At the LAK on r2SCAN geometries level, a Ga atom (bonded to 4 O; 3.88 Å from the defect) at an O vacancy (charge 0; the missing O was bonded to 2 Ga and 2 Zn; nearest metals Ga at 1.2 Å, Zn at 1.8 Å, Zn at 1.9 Å, Ga at 2.6 Å and Ga at 2.9 Å) in low-density non-crystalline InGaZnO4 (mass density 5.53 g/cm³) (remark: such values missed their lab check; a learned potential made the glass) shows a quadrupole coupling C_Q of ⁷¹Ga of -7.5 MHz.
According to rev-vdW-DF2, CH3CHC(O)CCHC on Mo(110) (remark: this method missed its lab check) has a formation energy (against CH4(g), H2O(g) and H2(g)) of 4.35 eV.
At the ωB97M(2)//PBE0-D3(BJ) level, the gas-phase reaction SiH2(NMe2)2 → SiH3(NMe2) + MeN=CH2 (remark: not checked against measurements) shows a reaction enthalpy at 298 K of 161.5 kJ/mol.
At the harmonic transition-state theory on r2SCAN+rVV10//rev-vdW-DF2 level, the reaction Ru(chd)(CO)3* → Ru(chd)(CO)2* + CO* on Ru(10-15) (chd: 1,3-cyclohexadiene) (remark: the same calculation in rev-vdW-DF2 missed its lab check on barriers; it probably has a faster way to split) shows a log10 of the forward rate constant in s⁻¹ (200 °C) of 12.5, a log10 of the forward rate constant in s⁻¹ (300 °C) of 12.6, a log10 of the forward rate constant in s⁻¹ (400 °C) of 12.7, a log10 of the backward rate constant in s⁻¹ (300 °C, per site at unit coverages) of -5.1 and a log10 of the reaction probability per collision from the gas (300 °C) of 0.0.
According to RPBE//r2SCAN+rVV10, the reaction AsH2C(CH3)3(g) → AsHC(CH3)3* + H* (dissociative adsorption) at the two atoms of the upper terrace's last dimer (bare Si and bare Si) on clean Si(001)-(2×1) terraces separated by rebonded SB steps (A = 4.73 nm² per surface cell) (remark: r2SCAN+rVV10 missed its lab check on barriers; a bare dimer is flat rather than buckled in some state; the steps were kept buckled, though a level form with spins is lower in some methods) has a transition-state energy (relative to the separated reactants) of -0.09 eV.
At the CCSD(T)//ωB97X-D3(BJ) level, ion-pair dissociation of gaseous NiH into Ni⁺ and H⁻ by electron impact (remark: not checked against measurements) shows a thermochemical threshold energy at 0 K of 9.75 eV.
According to r2SCAN-D4//ωB97X-D3(BJ), gaseous Zr(NMe2)(OH)3 (name: (dimethylamido)trihydroxozirconium) (remark: not checked against measurements) has a vertical ionization energy of 7.76 eV and an adiabatic ionization energy of 7.15 eV.
At the HSE06 on r2SCAN geometries level, an In atom (bonded to 6 O; 3.40 Å from the defect) at an O vacancy holding two H (charge 0; as two H on metals; the missing O was bonded to 2 In and 1 Zn; nearest metals In at 2.1 Å, In at 2.1 Å, Zn at 2.2 Å, In at 3.2 Å and Zn at 3.2 Å) in In-Ga-Zn oxide (amorphous, 5:1:3 metal atomic ratio) (remark: such values missed their lab check, which had only other elements; a learned potential made the glass; the sign means little, as η is near 1) shows a quadrupole coupling C_Q of ¹¹⁵In of -152 MHz.
At the RPBE ΔSCF on r2SCAN+rVV10 geometries level, an F atom (bonded to W; F-W 1.88 Å) of intact adsorbed WF6 on bare NiAl(110) surface (surface concentration Γ = 1.08 nm⁻²) (remark: its lab check passed, but had no case like this; partly dissociated, with a bond stretched by over 18%; may be in another magnetic state; at best metastable, as a reacted form is lower) shows a core-level F 1s binding energy (from the Fermi level, calibrated to one measured line) of 683.84 eV.
According to PBEsol on r2SCAN geometries, Rh substituted at the W position in non-crystalline WN (site average) (remark: not checked against measurements; a learned potential made the glass; some hops end in hardly any well; some hops differ from the host atom's; sites were chosen for an easy hop of the host's atom) has an activation energy of the vacancy hop relative to W's own (barrier difference less binding) of -0.31 eV.
At the RPBE level, gallium replacing tantalum in theta-TaN (remark: not checked against measurements) shows a relaxation volume of 0.9 Å³, a slope of the formation energy with tensile biaxial strain in the (001) plane of 20 meV/% and a slope of the formation energy with tensile strain under uniaxial stress along [100] of 7 meV/%.
According to TASK, V_O–H complex near the a-SiO2/a-InGaZnO4 interface (within non-crystalline InGaZnO4, 6.4 Å from interface no. 1) (remark: one site in one model; the glass itself may hold the carrier; the passivant doesn't stay bonded at the defect; includes a wider rearrangement of the stack; an unsure charge correction; the same calculation in HSE06 missed its lab check) has a transition level above valence band of amorphous InGaZnO4 (+3/+1) of 2.14 eV.